r2SCAN predicts that the (10-11) surface plane of Sn<sub>3</sub>V<sub>2</sub>Ti<sub>3</sub> (P6<sub>3</sub>/mcm, no. 193) has a work function of 4.08 eV.
r2SCAN+rVV10 gives the (10-11) surface of AcIn3 (P63/mmc) a work function of 3.86 eV.
r2SCAN gives the (10-10) surface plane of Au<sub>5</sub>K (P6/mmm, no. 191) a work function of 3.19 eV.
r2SCAN predicts that the (11-22) surface of TiC (P63/mmc) has a work function of 2.68 eV. As measured, TiC (Fm-3m) has a work function of 3.35 eV (apparent (Richardson) work function, thermionic emission).
r2SCAN predicts that the (100) surface plane of IrThSb<sub>3</sub> (Pbcm, no. 57) has a work function of 4.45 eV.
r2SCAN gives the (10-10) surface plane of Zr<sub>2</sub>BAs (P6<sub>3</sub>/mmc, no. 194) a work function of 4.59 eV.
r2SCAN gives the (11-20) surface plane of SnGa<sub>5</sub>KAsP<sub>5</sub> (P3m1, no. 156) a work function of 4.56 eV.
r2SCAN predicts that the (150) surface of Ta3B4 (Immm) has a work function of 4.59 eV.
r2SCAN predicts that the (10-13) surface plane of MgScB<sub>4</sub> (P6/mmm, no. 191) has a work function of 3.60 eV.
r2SCAN predicts that the (11-20) surface plane of IrZr<sub>5</sub>Sb<sub>3</sub> (P6<sub>3</sub>/mcm, no. 193) has a work function of 3.69 eV.
r2SCAN predicts that the (0001) surface of HfAlB4 (P6/mmm) has a work function of 4.35 eV.
r2SCAN predicts that the (211) surface plane of BeRu<sub>4</sub>Ti<sub>2</sub>Si (I4<sub>1</sub>/amd, no. 141) has a work function of 4.01 eV.
r2SCAN gives the (2-1-11) surface plane of Zr<sub>2</sub>O (P-31m, no. 162) a work function of 3.65 eV.
r2SCAN+rVV10 gives the (0001) surface plane of Ta<sub>4</sub>C<sub>3</sub>P (P6<sub>3</sub>/mmc, no. 194) a work function of 5.51 eV.
r2SCAN gives the (111) surface plane of GaHg<sub>2</sub>Mg<sub>5</sub> (I4/mcm, no. 140) a work function of 3.81 eV.
r2SCAN gives the (10-10) surface plane of Ti<sub>4</sub>AlN<sub>3</sub> MAX phase a work function of 3.48 eV.